PBE0-D3(BJ) on r2SCAN+rVV10 geometries run on OH-containing amorphous SiO₂ (OH/Si molar ratio 1/6, cell composition Si₃₆O₇₅H₆), reaction Si-OH + CH3OH → Si-OCH3 + H2O of one molecule with one Si-OH bond, one typical bond, r(Si–O) = 1.61 Å, CN(attacked Si) = 4 O, CN(leaving O) = 1 H + 1 Si, θ at O = 127° relative to the bond (remark: not checked against measurements; the glass is a bond-switching model) finished: energy of the unreacted molecule adjacent to the bond vs. the isolated molecule and guest-free glass = -0.45 eV